[r2SCAN] zinc-blende GaP (F-43m), Os on Ga's site, charge +1 (remark: such values missed their lab check, which had only other elements; one k-point can split like atoms by about 0.3 eV): mean initial-state P 2p binding energy shift of 4 atoms at 2.3 Å from the defect centre, relative to the pristine crystal = 0.72 eV, mean initial-state Ga 2p binding energy shift of 11 atoms at 3.9 Å from the defect centre, relative to the pristine crystal = 0.29 eV